Computed values

At the r2SCAN+rVV10 level, CsCuS (Cmcm) shows a root-mean-square displacement of Cs along one axis at 298 K of 0.172 Å, a root-mean-square displacement of Cu along one axis at 298 K of 0.153 Å and a root-mean-square displacement of S along one axis at 298 K of 0.168 Å.
According to HSE06+SOC, p-type carriers in AlSe$_{2}$Sn (I4/mcm) has a thermopower S with 1e+18 carriers/cm³ at 600 K of -4 μV/K, a thermopower S with 1e+19 carriers/cm³ at 600 K of -4 μV/K, a thermopower S with 1e+20 carriers/cm³ at 600 K of -4 μV/K and a thermopower S with 1e+21 carriers/cm³ at 600 K of -6 μV/K.
At the r2SCAN+U level, Cs$_{2}$O$_{9}$V$_{4}$ (P4$_{2}$/m) shows a root-mean-square displacement of Cs along one axis at 298 K of 0.151 Å, a root-mean-square displacement of V along one axis at 298 K of 0.093 Å and a root-mean-square displacement of O along one axis at 298 K of 0.124 Å.
At the r2SCAN+U level, BaFeNi$_{3}$O$_{8}$ (C2/m) (at 300 K) shows a median speed of heat-carrying phonons along the lowest-κ direction of 2.9 km s⁻¹ and a median heat-carrier lifetime in the least thermally conductive direction of 29 ps.
According to HSE06+SOC, holes in WMoSe3S (P-6m2) has a thermopower S with 1e+18 carriers/cm³ at 300 K of 401 μV/K, a thermopower S with 1e+19 carriers/cm³ at 300 K of 204 μV/K, a thermopower S with 1e+20 carriers/cm³ at 300 K of 67 μV/K and a thermopower S with 1e+21 carriers/cm³ at 300 K of 35 μV/K.
At the r2SCAN+rVV10 and r2SCAN level, AgC$_{2}$N$_{2}$H$_{4}$S (P$\bar{1}$) shows a dimensionless Fröhlich coupling strength for electrons of 3.90, a binding energy of the electron polaron of 70 meV, a m*$_{pol}$ (electron) of 2.8 m_e, a Fröhlich coupling constant α for holes of 4.61, a polaron binding energy E$_{p}$ (holes) of 84 meV and a mean polar LO phonon energy of 17 meV.
At the r2SCAN+U level, CoCrGaO$_{4}$ (P4$_{1}$22) shows a square root of the c-axis mean-square displacement (MSD) of Co at 298 K of 0.067 Å, a u$_{rms}$,⊥c(Co, 298 K) of 0.067 Å, a square root of the c-axis mean-square displacement (MSD) of Ga at 298 K of 0.062 Å, a u$_{rms}$,⊥c(Ga, 298 K) of 0.061 Å, a square root of the c-axis mean-square displacement (MSD) of Cr at 298 K of 0.056 Å and a u$_{rms}$,⊥c(Cr, 298 K) of 0.056 Å.
At the r2SCAN level, CuF$_{4}$K$_{2}$ (Cmce) shows a root-mean-square displacement of fluorine atoms along a at 298 K of 0.131 Å, a b-axis RMS displacement of F at 298 K of 0.145 Å and a square root of the c-axis mean-square displacement (MSD) of F at 298 K of 0.145 Å.
At the r2SCAN level, La2Zr2O5Se2 (I4/mmm) (at 600 K) shows a frequency below which phonons contribute 50% of κ$_{L}$ of 60 cm⁻¹ and a frequency below which phonons contribute 90% of κ$_{L}$ of 267 cm⁻¹.
According to HSE06, GeNiSe$_{3}$ (C2/m) has an ε$_{∞}$ of 7.94, a refractive index n of 2.82, an optical birefringence of 0.503, a below-gap reflectance of 0.227 and an α$_{el}$ of 19.4 Å³ per formula unit.
According to r2SCAN, Co$_{3}$CrMg$_{2}$S$_{8}$ (R$\bar{3}$m) (at 300 K) has a phonon thermal conductivity along the a axis of 20 W/m-K, a κ$_{lat}$ (b axis) of 20 W/m-K and a lattice thermal conductivity κ$_{l}$ in the c direction of 20 W/m-K.
According to r2SCAN, post-perovskite CaO$_{3}$Pt has a NN Pt–O separation of 2.01 Å and a NN Ca–O separation of 2.28 Å.
At the PBEsol+U level, FeRhNbO6 (P42nm) shows a peak electromechanical coupling k² of the shear thickness mode of 2.3 %, a maximum e$_{31}$,f of a clamped film of 1.11 C/m² and a max. energy harvesting FoM of 2.4 GPa.
According to r2SCAN+SOC, SrAgTeF (P4/nmm) has an intrinsic σ/τ at 900 K of 0.00017 ×10¹⁸ per Ω m s.
According to HSE06+SOC, electrons in Li2PO2N (Cmc21) has a peak thermoelectric power factor per relaxation time at 300 K for a thermopower magnitude of 100 μV/K or more of 3.2 ×10¹⁰ W/(m K² s) and a peak thermoelectric power factor per relaxation time at 600 K for a thermopower magnitude of 100 μV/K or more of 8.8 ×10¹⁰ W/(m K² s).
At the r2SCAN+rVV10 level, KPt$_{2}$Se$_{3}$ (R$\bar{3}$m) (at 300 K) shows a median mean free path of heat-carrying phonons of 64 nm, a median group velocity v$_{g}$ of the heat carriers of 1.7 km s⁻¹ and a median phonon scattering time for heat-carrying modes of 34 ps.